{"compound": "BeCd3S2Se2", "space_group": "R3m, rhombohedral", "method": "HLE16", "calculated bandgap [eV]": 2.19}
{"compound": "C4Cl3CoO4Ge", "space_group": "R3, rhombohedral", "system": "at 1.5 GPa", "method": "r2SCAN+rVV10", "remark": "doubtful", "directional harmonic mean hole mass ⟨1/mh*⟩⁻¹ [m_e]": 6.778}